DFT results

Calculations on TiMo2Al (No. 216) with r²SCAN yield a plasma frequency of 3.76 eV, a rms Fermi velocity of 3.03 ×10⁵ m/s and a resistivity times mean free path of 11.7 ×10⁻¹⁶ Ω m².